DFT results

compound	space group	case	theory	remark	surface formation energy [J/m2]
NaAlPo2	I4/mcm, no. 140	(101) face, film thickness 8.0 Å	HSE	doubtful: it includes the strain energy of another functional's geometry	0.36
VNiGa	I4mm, no. 107	(110) face, film thickness 7.5 Å	r²SCAN+rVV10	-	2.22
CsMnVCl6	P312	(11-20) surface, 9.5 Å film	MACE-MPA-0 (machine-learned potential)	-	0.18
low-cristobalite beryllium fluoride	-	(001) face, film thickness 5.0 Å	DFT-LDA	doubtful: it includes the strain energy of another functional's geometry	0.87